First-principles data

Compound; System; Theory; Remark; Result
H-passivated Si(111) slab, one H per top Si atom, with 2.6 HCl per square nanometre adsorbed on it; reaction HCl(g) → HCl(surface, split or whole), lateral cell area of 1.15 nm²; RPA@PBEsol//r²SCAN+rVV10; "r2SCAN+rVV10 missed its lab check on metals; a rebuilt layer, which a real surface needn't reach"; average reaction energy from zero to this coverage -0.45 eV
restructured surface of fluorine-containing amorphous Al2O3 following exchange of 5.4 oxygen atoms per nm² for 2 F apiece; reaction O(surface) + F2(g) → 2 F(surface) + 1/2 O2(g), lateral cell area of 1.11 nm²; RPBE//r²SCAN+rVV10; "not checked against measurements; a rebuilt layer, which a real surface needn't reach; one patch of a glass that a learned potential made"; average reaction energy from zero to this coverage -3.97 eV
Al(100) slab, initially bare, with Cl surface coverage of 18.9 atoms per square nanometre; reaction HCl(g) → Cl(surface) + 1/2 H2(g), lateral cell area of 1.27 nm²; r²SCAN+rVV10; "this method missed its lab check; a rebuilt layer, which a real surface needn't reach"; average reaction energy from zero to this coverage -1.31 eV
initially bare surface of amorphous HfO2 with sulfur replacing 10.0 oxygen atoms per square nanometer; reaction O(surface) + 1/2 S2(g) → S(surface) + 1/2 O2(g), lateral cell area of 1.20 nm²; r²SCAN+rVV10; "not checked against measurements; a rebuilt layer, which a real surface needn't reach; one patch of a glass that a learned potential made; the slab may be too thin"; average reaction energy from zero to this coverage 2.20 eV
α-quartz SiO2(0001) with 9.7 geminal silanols per nm², following Cl-for-OH substitution at 6.3 per nm²; reaction OH(surface) + HCl(g) → Cl(surface) + H2O(g), lateral cell area of 1.44 nm²; HSE06//r²SCAN+rVV10; not checked against measurements; "average reaction energy from zero to this coverage 0.48 eV; interval-averaged reaction energy (coverage from 3.5/nm² to the current coverage) 0.48 eV"
Mo(110) slab, initially bare, with S surface coverage of 3.6 atoms per square nanometre; reaction S(g) → S(surface), lateral cell area of 0.84 nm²; rev-vdW-DF2//r²SCAN+rVV10; r2SCAN+rVV10 missed its lab check; average reaction energy from zero to this coverage -6.35 eV
rearranged model of NH2- and NH-bearing amorphous Si3N4 with Cl replacing NH2 at an areal density of 0.9 nm⁻²; reaction NH2(surface) + 1/2 Cl2(g) → Cl(surface) + 1/2 N2(g) + H2(g), lateral cell area of 1.16 nm²; RPBE//r²SCAN+rVV10; "not checked against measurements; its edge-sharing tetrahedra may be unusually reactive; one patch of a glass that a learned potential made"; average reaction energy from zero to this coverage -0.70 eV
Cu(110) slab, initially bare, with N surface coverage of 8.4 atoms per square nanometre; reaction NH3(g) → N(surface) + 3/2 H2(g), lateral cell area of 0.72 nm²; rev-vdW-DF2//r²SCAN+rVV10; "r2SCAN+rVV10 missed its lab check; a rebuilt layer, which a real surface needn't reach"; average reaction energy from zero to this coverage 1.44 eV